{"compound": "Zn adatom on Zn(1 ML)/Cu(100), pseudomorphic", "method": "r²SCAN+rVV10", "remark": "this method missed its lab check on metal adatoms; the added element's arrangement is assumed", "adsorption energy from the free atom (negative if bound) [eV]": -1.045}